Crystal  Case  Functional  Remark  E$_{ad}$ (negative values indicate attraction to the surface) [eV]
PH$_3$ adsorbed on hydroxylated α-quartz SiO$_2$(0001) with 9.7 geminal OH groups per nm²  molecularly adsorbed at 0.70 per nm²  RPA@PBEsol//r2SCAN+rVV10  not checked against measurements  -0.16